Simulation summary

* Mo6RuGa [Pm-3, cubic], (100)-oriented surface: the study of adsorption in HSE06 (starting from r2SCAN's structures) ΔE_H* (HSE06) -1.101 eV
* Ni3B [Pnma, orthorhombic], (011)-oriented surface: the study of adsorption in HSE06 (starting from r2SCAN's structures) ΔE_H* (HSE06) -0.76 eV, ΔE_S* (HSE06) -1.71 eV, E_ads(H) − E_ads(S) (HSE06) 0.96 eV